Simulation summary

[r²SCAN with HSE06's shift] a-Si₀.₇₆B₀.₂₄Ox (remark: a learned potential made the glass): computed optical gap E_opt from Tauc extrapolation = 8.23 eV, n at 633 nm = 1.467
[r²SCAN with HSE06's shift] amorphous Si68K26Mg6 oxide (remark: a learned potential made the glass): computed optical gap E_opt from Tauc extrapolation = 6.12 eV, n at 633 nm = 1.488